Simulation summary

compound & case & theory & remark & ΔH(298 K) relative to separated reactants [kJ mol⁻¹] \\
\hline
reaction intermediate of BCl$_{3}$ + BH$_{3}$ → BHCl$_{2}$ + BH$_{2}$Cl (ligand exchange, gas phase) & singlet, with both the reactant and the product bonds & r²SCAN-D4//ωB97X-D3(BJ) & not checked against measurements & -50.0 \\
reactant adduct in the vapor-phase ligand-exchange step PtF₆ + AlCl₃ → PtClF₅ + AlCl₂F & multiplicity = 3 & ωB97M-V//ωB97X-D3(BJ) & not checked against measurements; strong spin-orbit coupling is left out & -279.7 \\
post-reactive complex in the gas-phase abstraction reaction of TiBr$_{4}$ with SiCl$_{3}$ to give TiBr$_{3}$ and SiBrCl$_{3}$ & doublet state & PW6B95-D3(BJ)//ωB97X-D3(BJ) & not checked against measurements & -112.7 \\
post-reactive complex in the gas-phase reaction of MoF$_{6}$ with H$_{2}$O$_{2}$ to give Mo(OOH)F$_{5}$ and HF & spin singlet & ωB97M-V//ωB97X-D3(BJ) & not checked against measurements & -39.4 \\
intermediate of the gas-phase ligand exchange Rh(CH2CHCHCH2)Cp + Al(CH3)3 → Rh(CH2CHCHCH2)(CH3) + Al(CH3)2Cp & singlet, with both the reactant and the product bonds & PBE0-D3(BJ)//ωB97X-D3(BJ) & not checked against measurements & 23.2 \\
reaction intermediate of ScCl$_{3}$ + BH$_{3}$ → ScHCl$_{2}$ + BH$_{2}$Cl (ligand exchange, gas phase) & singlet, with both the reactant and the product bonds & r²SCAN-D4//ωB97X-D3(BJ) & not checked against measurements & -123.8 \\
exit-channel complex of the gas-phase MoCl$_{5}$ + Zn(C$_{2}$H$_{5}$)$_{2}$ → Mo(C$_{2}$H$_{5}$)Cl$_{4}$ + Zn(C$_{2}$H$_{5}$)Cl ligand exchange & doublet state & PBE0-D3(BJ)//ωB97X-D3(BJ) & not checked against measurements & -172.8 \\
pre-reaction complex of the gas-phase oxidative addition CuCl + NH$_{3}$ → CuH(NH$_{2}$)Cl & spin singlet & r²SCAN-D4//ωB97X-D3(BJ) & not checked against measurements & -183.2 \\
intermediate of the gas-phase silylation Ir(acac)(cod) + SiH4 → Ir(SiH3)(cod) + Hacac & singlet, whose only reacting bonds are the old Ir-O and the new Ir-Si; Hacac: acetylacetone (enol), acac: acetylacetonate, cod: 1,5-cyclooctadiene & PBE0-D3(BJ)//ωB97X-D3(BJ) & not checked against measurements & -31.9 \\
reactant complex of the gas-phase reaction Ru(EtCp)(dmpd) + Si(OH)(NH2)3 → Ru(OSi(NH2)3)(EtCp) + Hdmpd & singlet; second reactant: a molecular model of a silanol on nitride; surface modeled: silicon nitride; Hdmpd: 2,4-dimethyl-1,3-pentadiene, dmpd: 2,4-dimethylpentadienyl & r²SCAN-D4//ωB97X-D3(BJ) & not checked against measurements & -36.1 \\
exit-channel complex of the gas-phase InF$_{3}$ + AlH(CH$_{3}$)$_{2}$ → InHF$_{2}$ + Al(CH$_{3}$)$_{2}$F ligand exchange & spin singlet & PBE0-D3(BJ)//ωB97X-D3(BJ) & not checked against measurements & -365.6 \\
the reactant complex of the gas-phase reaction Ru(C2H5)Cp(CO) + Si(OH)(NH2)3 → RuH(OSi(NH2)3)(C2H5)Cp(CO) & singlet; second reactant: a molecular model of a silanol on nitride; surface modeled: silicon nitride & r²SCAN-D4//ωB97X-D3(BJ) & not checked against measurements & -54.7 \\
reactant complex of the gas-phase oxygen transfer Ru(PhEt) + N2O → RuO(PhEt) + N2 & triplet; PhEt: ethylbenzene & PBE0-D3(BJ)//ωB97X-D3(BJ) (ωB97X-V for some structures) & not checked against measurements & -72.2 \\
reactant complex of the gas-phase insertion TiCpCl3 + SiCl2 → Ti(SiCl3)CpCl2 & spin singlet & PW6B95-D3(BJ)//ωB97X-D3(BJ) & not checked against measurements & -33.0 \\
pre-reaction complex of the gas-phase oxidative addition MoBr$_{4}$ + Si$_{2}$H$_{6}$ → Mo(SiH$_{3}$)$_{2}$Br$_{4}$ & spin multiplicity 3 & ωB97M-V//ωB97X-D3(BJ) & not checked against measurements & -11.2 \\
reactant complex of the gas-phase ligand exchange AlCl3 + Al(N(CH3)2)3 → Al(N(CH3)2)Cl2 + Al(N(CH3)2)2Cl & spin singlet & PBE0-D3(BJ)//ωB97X-D3(BJ) & not checked against measurements & -48.9 \\
the product complex of the gas-phase reaction WCl5 + Si(OCH3)(OSiH3)3 → W(OSi(OSiH3)3)Cl4 + CH3Cl & doublet; second reactant: a molecular model of a methoxy group; surface modeled: silica & PBE0-D3(BJ)//ωB97X-D3(BJ) & not checked against measurements; strong spin-orbit coupling is left out & -105.2 \\
complexed product pair [W(OSiH$_{2}$OSiH$_{2}$OH)F$_{5}$···HF] from the reaction of WF$_{6}$ with HOSiH$_{2}$OSiH$_{2}$OH in the gas phase & singlet; second reactant: a molecular model of a pair of neighbouring silanols; surface modeled: silica & PW6B95-D3(BJ)//ωB97X-D3(BJ) & not checked against measurements & -57.3 \\
the reactant complex of the gas-phase reaction Hf(CH3)2Cp2 + Si(O)(OSiH3)2 → Hf(OSi(CH3)(OSiH3)2)(CH3)Cp2 & singlet; second reactant: a molecular model of a silanone, which is an Si=O; surface modeled: silica & r²SCAN-D4//ωB97X-D3(BJ) & not checked against measurements & -93.2 \\
intermediate of the gas-phase oxidative addition Rh(acac) + H2 → RhH2(acac) & triplet, with both the old and the new bonds; acac: acetylacetonate & PBE0-D3(BJ)//ωB97X-D3(BJ) & not checked against measurements; a ground state's spin is unsure & -83.7 \\
pre-reaction adduct for gas-phase formation of SiCl$_{3}$(CH$_{2}$CH$_{2}$CH$_{2}$) and Si(OH)(OSiH$_{3}$)$_{3}$ from SiCl$_{3}$(CH$_{2}$CH$_{2}$CH$_{3}$) and Si(O)(OSiH$_{3}$)$_{3}$ & doublet; second reactant: a molecular model of a non-bridging oxygen, which is an Si-O radical; surface modeled: silica & ωB97M-V//ωB97X-D3(BJ) & not checked against measurements & -26.8 \\
the reactant complex of the gas-phase abstraction HfF4 + SiH3 → HfF3 + SiH3F & doublet & ωB97M-V//ωB97X-D3(BJ) & not checked against measurements; strong spin-orbit coupling is left out & -10.4 \\
intermediate of the gas-phase abstraction MoO2I2 + CH3 → MoO2I + CH3I & doublet, with both the old and the new bonds & PBE0-D3(BJ)//ωB97X-D3(BJ) & not checked against measurements & -40.9 \\
pre-reaction adduct for gas-phase formation of Hf(OSiH$_{2}$OSiH$_{2}$OH)I$_{3}$ and HI from HfI$_{4}$ and HOSiH$_{2}$OSiH$_{2}$OH & singlet; second reactant: a molecular model of a pair of neighbouring silanols; surface modeled: silica & r²SCAN-D4//ωB97X-D3(BJ) & not checked against measurements & -98.1 \\
reactant-complex minimum on the gas-phase potential energy surface for the protolysis AlCl₃ + (CH₃)₂NNH₂ → Al(CH₃N(CH₃)NH)Cl₂ + HCl & in the singlet electronic state & PW6B95-D3(BJ)//ωB97X-D3(BJ) & not checked against measurements & -176.8 \\
the reactant complex of the gas-phase insertion RhH(CO)4 + SiH2 → Rh(SiH3)(CO)4 & singlet & r²SCAN-D4//ωB97X-D3(BJ) & not checked against measurements & -80.7 \\
pre-reaction complex of the gas-phase ligand exchange SiHCl$_{3}$ + AlI$_{3}$ → SiHCl$_{2}$I + AlClI$_{2}$ & spin singlet & PW6B95-D3(BJ)//ωB97X-D3(BJ) & not checked against measurements & -32.6 \\
the reactant complex of the gas-phase ligand exchange Ir(acac)(CO)2 + AlCl3 → IrCl(CO)2 + Al(acac)Cl2 & singlet; acac: acetylacetonate & ωB97M-V//ωB97X-D3(BJ) & not checked against measurements & -112.7 \\
an intermediate of the gas-phase silylation RhCl(CO)2 + Si2Cl6 → Rh(SiCl3)(CO)2 + SiCl4 & singlet, whose only reacting bonds are the old Rh-Cl and the new Rh-Si & PW6B95-D3(BJ)//ωB97X-D3(BJ) & not checked against measurements & -125.7 \\
intermediate in the formation of Nb(NH$_{2}$NH)Cl$_{4}$ and HCl from NbCl$_{5}$ and N$_{2}$H$_{4}$ by vapor-phase protonolysis & spin multiplicity 1, reacting bonds limited to the existing H-N and the new Nb-N & r²SCAN-D4//ωB97X-D3(BJ) & not checked against measurements & -38.3 \\
product-side complex on the gas-phase silylation pathway from ZrCl$_{4}$ + SiHCl$_{3}$ to Zr(SiCl$_{3}$)Cl$_{3}$ + HCl & spin singlet & ωB97M-V//ωB97X-D3(BJ) & not checked against measurements & 156.6 \\
reactant complex of the gas-phase ligand exchange RuOF4 + SiH3N(CH3)2 → RuO(N(CH3)2)F3 + SiH3F & spin singlet & PW6B95-D3(BJ)//ωB97X-D3(BJ) & not checked against measurements & -97.2 \\